IrC6N6H3 (P-31m): calculated and measured properties

Lattice constant c
- experiment: 5.86 Å (trigonal)
- calculated, HSE: 5.655 Å

Lattice constant a
- experiment: 6.61 Å (trigonal)
- calculated, HSE: 6.739 Å